Calculated properties

Task: estimate the r2SCAN result for Ga5 La1 Ru1 (space group P4/mmm, tetragonal).
Answer: imaginary dielectric function ε2 (interband only) at 0.5 eV 52, imaginary dielectric function ε2 (interband only) at 0.75 eV 38, imaginary dielectric function ε2 (interband only) at 1 eV 34, imaginary dielectric function ε2 (interband only) at 1.25 eV 25, imaginary dielectric function ε2 (interband only) at 1.5 eV 23 and imaginary dielectric function ε2 (interband only) at 2 eV 18

Q: What does r2SCAN give for Co2 Cr1 Ni9 (space group P4/mmm, tetragonal)?
A: The imaginary dielectric function ε2 (interband only) at 3 eV is 15 and the imaginary dielectric function ε2 (interband only) at 5 eV is 4.4.

Q: What does r²SCAN+rVV10 give for Mn3 S6 Tl1 (space group P3̄m1, trigonal)?
A: The imaginary dielectric function ε2 (interband only) at 3 eV is 11 and the imaginary dielectric function ε2 (interband only) at 5 eV is 6.3.

Task: estimate the r2SCAN result for LaAu4InAl2 (space group R-3m).
Answer: imaginary dielectric function ε2 (interband only) at 3 eV 12 and imaginary dielectric function ε2 (interband only) at 5 eV 5.2

Task: estimate the r2SCAN result for Au1 Zn5 Zr4 (space group C2/m, monoclinic).
Answer: imaginary dielectric function ε2 (interband only) at 0.5 eV 81, imaginary dielectric function ε2 (interband only) at 0.75 eV 50, imaginary dielectric function ε2 (interband only) at 1 eV 35, imaginary dielectric function ε2 (interband only) at 1.25 eV 25, imaginary dielectric function ε2 (interband only) at 1.5 eV 22 and imaginary dielectric function ε2 (interband only) at 2 eV 16

Task: estimate the r2SCAN result for C1 S4 Sc5 (space group I4/m, tetragonal).
Answer: imaginary dielectric function ε2 (interband only) at 0.5 eV 16, imaginary dielectric function ε2 (interband only) at 0.75 eV 7.8, imaginary dielectric function ε2 (interband only) at 1 eV 6.0, imaginary dielectric function ε2 (interband only) at 1.25 eV 3.8, imaginary dielectric function ε2 (interband only) at 1.5 eV 2.9 and imaginary dielectric function ε2 (interband only) at 2 eV 2.5

Q: What does r2SCAN give for Y3Mg3CuZnGa (space group P-6)?
A: The imaginary dielectric function ε2 (interband only) at 0.5 eV is 75, the imaginary dielectric function ε2 (interband only) at 0.75 eV is 47, the imaginary dielectric function ε2 (interband only) at 1 eV is 36, the imaginary dielectric function ε2 (interband only) at 1.25 eV is 25, the imaginary dielectric function ε2 (interband only) at 1.5 eV is 23 and the imaginary dielectric function ε2 (interband only) at 2 eV is 21.

Task: estimate the r2SCAN result for NiSbS (space group P213).
Answer: imaginary dielectric function ε2 (interband only) at 3 eV 19 and imaginary dielectric function ε2 (interband only) at 5 eV 8.5

Task: estimate the r²SCAN+rVV10 result for Se4 Sn3 (space group R3̄m, rhombohedral).
Answer: imaginary dielectric function ε2 (interband only) at 0.5 eV 57, imaginary dielectric function ε2 (interband only) at 0.75 eV 28, imaginary dielectric function ε2 (interband only) at 1 eV 12, imaginary dielectric function ε2 (interband only) at 1.25 eV 5.2, imaginary dielectric function ε2 (interband only) at 1.5 eV 2.1 and imaginary dielectric function ε2 (interband only) at 2 eV 5.6

Q: What does r2SCAN give for Ti3Pt2Si3 (space group Cmcm)?
A: The imaginary dielectric function ε2 (interband only) at 0.5 eV is 49, the imaginary dielectric function ε2 (interband only) at 0.75 eV is 38, the imaginary dielectric function ε2 (interband only) at 1 eV is 32, the imaginary dielectric function ε2 (interband only) at 1.25 eV is 26, the imaginary dielectric function ε2 (interband only) at 1.5 eV is 25 and the imaginary dielectric function ε2 (interband only) at 2 eV is 20.

Task: estimate the r2SCAN result for La2NiRu (space group P21/m).
Answer: imaginary dielectric function ε2 (interband only) at 0.5 eV 56, imaginary dielectric function ε2 (interband only) at 0.75 eV 49, imaginary dielectric function ε2 (interband only) at 1 eV 41, imaginary dielectric function ε2 (interband only) at 1.25 eV 41, imaginary dielectric function ε2 (interband only) at 1.5 eV 39 and imaginary dielectric function ε2 (interband only) at 2 eV 28

Q: What does r2SCAN give for Ir1 Zn4 Zr5 (space group P4/mmm, tetragonal)?
A: The imaginary dielectric function ε2 (interband only) at 0.5 eV is 53, the imaginary dielectric function ε2 (interband only) at 0.75 eV is 38, the imaginary dielectric function ε2 (interband only) at 1 eV is 34, the imaginary dielectric function ε2 (interband only) at 1.25 eV is 26, the imaginary dielectric function ε2 (interband only) at 1.5 eV is 27 and the imaginary dielectric function ε2 (interband only) at 2 eV is 26.

Task: estimate the r2SCAN result for La2Pt4As3P (space group P-4m2).
Answer: imaginary dielectric function ε2 (interband only) at 0.5 eV 43, imaginary dielectric function ε2 (interband only) at 0.75 eV 35, imaginary dielectric function ε2 (interband only) at 1 eV 31, imaginary dielectric function ε2 (interband only) at 1.25 eV 23, imaginary dielectric function ε2 (interband only) at 1.5 eV 14 and imaginary dielectric function ε2 (interband only) at 2 eV 14

Task: estimate the r2SCAN result for Ga1 In2 Rh2 (space group Immm, orthorhombic).
Answer: imaginary dielectric function ε2 (interband only) at 3 eV 9.8 and imaginary dielectric function ε2 (interband only) at 5 eV 12

Q: What does r2SCAN give for Ag8 Bi3 Ca1 (space group P3m1, trigonal)?
A: The imaginary dielectric function ε2 (interband only) at 3 eV is 13 and the imaginary dielectric function ε2 (interband only) at 5 eV is 4.8.

Task: estimate the r2SCAN result for La2CuGa3Al4 (space group P-4m2).
Answer: imaginary dielectric function ε2 (interband only) at 0.5 eV 75, imaginary dielectric function ε2 (interband only) at 0.75 eV 51, imaginary dielectric function ε2 (interband only) at 1 eV 47, imaginary dielectric function ε2 (interband only) at 1.25 eV 38, imaginary dielectric function ε2 (interband only) at 1.5 eV 31 and imaginary dielectric function ε2 (interband only) at 2 eV 27

Q: What does r2SCAN give for Nb1 Si1 V1 (space group Pnma, orthorhombic)?
A: The imaginary dielectric function ε2 (interband only) at 3 eV is 19 and the imaginary dielectric function ε2 (interband only) at 5 eV is 9.2.

Task: estimate the r2SCAN result for Cu2 La1 Na1 P2 (space group P3̄m1, trigonal).
Answer: imaginary dielectric function ε2 (interband only) at 3 eV 9.7 and imaginary dielectric function ε2 (interband only) at 5 eV 6.2

Q: What does r2SCAN give for Th6Cd7 (space group Pbam)?
A: The imaginary dielectric function ε2 (interband only) at 3 eV is 8.1 and the imaginary dielectric function ε2 (interband only) at 5 eV is 7.0.

Q: What does r2SCAN give for Al2 V1 Zn1 (space group P4/mmm, tetragonal)?
A: The imaginary dielectric function ε2 (interband only) at 3 eV is 16 and the imaginary dielectric function ε2 (interband only) at 5 eV is 16.

Q: What does r2SCAN give for Co12 P7 Yb2 (space group P6̄, hexagonal)?
A: The imaginary dielectric function ε2 (interband only) at 3 eV is 14 and the imaginary dielectric function ε2 (interband only) at 5 eV is 7.6.

Task: estimate the r2SCAN result for Co1 Ga2 (space group I4/mmm, tetragonal).
Answer: imaginary dielectric function ε2 (interband only) at 3 eV 14 and imaginary dielectric function ε2 (interband only) at 5 eV 12

Q: What does r2SCAN give for Au2 K6 O1 Rb2 (space group P3̄1m, trigonal)?
A: The imaginary dielectric function ε2 (interband only) at 0.5 eV is 19, the imaginary dielectric function ε2 (interband only) at 0.75 eV is 16, the imaginary dielectric function ε2 (interband only) at 1 eV is 6.6, the imaginary dielectric function ε2 (interband only) at 1.25 eV is 5.5, the imaginary dielectric function ε2 (interband only) at 1.5 eV is 2.8 and the imaginary dielectric function ε2 (interband only) at 2 eV is 0.92.

Task: estimate the r2SCAN result for Mg3 Rh4 Si1 (space group R3̄m, rhombohedral).
Answer: imaginary dielectric function ε2 (interband only) at 0.5 eV 47, imaginary dielectric function ε2 (interband only) at 0.75 eV 26, imaginary dielectric function ε2 (interband only) at 1 eV 22, imaginary dielectric function ε2 (interband only) at 1.25 eV 18, imaginary dielectric function ε2 (interband only) at 1.5 eV 17 and imaginary dielectric function ε2 (interband only) at 2 eV 15

Task: estimate the r2SCAN result for Ag1 Au1 Ba2 Mg1 (space group P4/nmm, tetragonal).
Answer: imaginary dielectric function ε2 (interband only) at 0.5 eV 58, imaginary dielectric function ε2 (interband only) at 0.75 eV 39, imaginary dielectric function ε2 (interband only) at 1 eV 31, imaginary dielectric function ε2 (interband only) at 1.25 eV 25, imaginary dielectric function ε2 (interband only) at 1.5 eV 21 and imaginary dielectric function ε2 (interband only) at 2 eV 8.4

Q: What does r2SCAN give for Ba1 P2 Pt2 (space group P4/nmm, tetragonal)?
A: The imaginary dielectric function ε2 (interband only) at 0.5 eV is 31, the imaginary dielectric function ε2 (interband only) at 0.75 eV is 10, the imaginary dielectric function ε2 (interband only) at 1 eV is 6.8, the imaginary dielectric function ε2 (interband only) at 1.25 eV is 10, the imaginary dielectric function ε2 (interband only) at 1.5 eV is 16 and the imaginary dielectric function ε2 (interband only) at 2 eV is 12.

Q: What does r2SCAN give for B2 Rh5 Sn1 Zn2 (space group P4/mbm, tetragonal)?
A: The imaginary dielectric function ε2 (interband only) at 3 eV is 13 and the imaginary dielectric function ε2 (interband only) at 5 eV is 8.3.

Q: What does r2SCAN give for Ga1 La2 Pd5 (space group I4mm, tetragonal)?
A: The imaginary dielectric function ε2 (interband only) at 0.5 eV is 36, the imaginary dielectric function ε2 (interband only) at 0.75 eV is 52, the imaginary dielectric function ε2 (interband only) at 1 eV is 41, the imaginary dielectric function ε2 (interband only) at 1.25 eV is 34, the imaginary dielectric function ε2 (interband only) at 1.5 eV is 22 and the imaginary dielectric function ε2 (interband only) at 2 eV is 16.

Task: estimate the r2SCAN result for Ga1 In1 Sr1 (space group C2/m, monoclinic).
Answer: imaginary dielectric function ε2 (interband only) at 0.5 eV 26, imaginary dielectric function ε2 (interband only) at 0.75 eV 28, imaginary dielectric function ε2 (interband only) at 1 eV 29, imaginary dielectric function ε2 (interband only) at 1.25 eV 27, imaginary dielectric function ε2 (interband only) at 1.5 eV 27 and imaginary dielectric function ε2 (interband only) at 2 eV 30

Task: estimate the r2SCAN result for SrCa2SnO (space group P4/mmm).
Answer: imaginary dielectric function ε2 (interband only) at 0.5 eV 6.7, imaginary dielectric function ε2 (interband only) at 0.75 eV 6.7, imaginary dielectric function ε2 (interband only) at 1 eV 6.8, imaginary dielectric function ε2 (interband only) at 1.25 eV 7.1, imaginary dielectric function ε2 (interband only) at 1.5 eV 7.6 and imaginary dielectric function ε2 (interband only) at 2 eV 8.2

Q: What does r2SCAN give for PdAl7 (space group Cmcm)?
A: The imaginary dielectric function ε2 (interband only) at 0.5 eV is 216, the imaginary dielectric function ε2 (interband only) at 0.75 eV is 174, the imaginary dielectric function ε2 (interband only) at 1 eV is 122, the imaginary dielectric function ε2 (interband only) at 1.25 eV is 80, the imaginary dielectric function ε2 (interband only) at 1.5 eV is 51 and the imaginary dielectric function ε2 (interband only) at 2 eV is 25.

Q: What does r2SCAN give for Ga2 Pt1 Sr1 (space group Cmcm, orthorhombic)?
A: The imaginary dielectric function ε2 (interband only) at 3 eV is 5.9 and the imaginary dielectric function ε2 (interband only) at 5 eV is 5.2.